Simulation summary

According to r2SCAN on r2SCAN+rVV10 geometries, a C atom (in C13H17HfO; bonded to 3 H and O) of reacted Hf(MeCp)2Me(OMe) (split into C13H17HfO (on Mo and O) and CH3 (on Mo)) on O-covered Mo(110) (0.50 ML, threefold sites, 2×1) (adsorbate coverage of 0.55 per nm²) (remark: other products may be lower) has a ground-state partial charge on C from Bader analysis of 0.46 e, a Bader charge on C in the core-hole state, including the charge of the hole of -0.61 e and a change in adsorbate Bader electron population from the ground state to the core-hole state (overestimates electron transfer) of 0.42.